When the initial uptake of tetrakis(tert-butoxo)hafnium with no inhibitor on Mo native oxide (a-MoO3 model, OH density 4.1 nm⁻²) versus a-HfO2 (OH density 6.7 nm⁻²) (precursor at 10 Pa) is calculated with transition-state theory on r2SCAN+rVV10 (no better than guessing on published processes) (remark: this method missed its lab check on sticking probabilities; first steps on ideal surfaces, not a film's selectivity; one patch of a glass that a learned potential made; this approach missed its lab check on selectivity; uptake on oxidised Mo may be too high), the log₁₀ of the uptake selectivity ratio, oxidized Mo over HfO2, at 150 °C is 0.0, the log₁₀ of the uptake selectivity ratio, oxidized Mo over HfO2, at 250 °C is 0.0 and the log₁₀ of the uptake selectivity ratio, oxidized Mo over HfO2, at 350 °C is 0.0.